HSE06 gives Mn<sub>2</sub>RuSn(110) surface [No. 216] (6.4 Å slab) a work function Φ of 4.42 eV.